Calculated properties

LDA run on ordered Mg0.75Zn0.25O (P4/mmm), ε_[001] = -3%, uniaxial (remark: without LO-TO splitting) finished: highest Γ-point phonon frequency = 663 1/cm
SevenNet-0 (machine-learned potential) run on LuMn4Tb (F-43m) (remark: without LO-TO splitting) finished: highest Γ-point phonon frequency = 231 1/cm
r2SCAN run on Al3CuPt (P3m1) (remark: without LO-TO splitting) finished: highest Γ-point phonon frequency = 377 1/cm
PET-OMat-S (machine-learned potential) run on HgPbSSe (P3m1) (remark: without LO-TO splitting) finished: highest Γ-point phonon frequency = 223 1/cm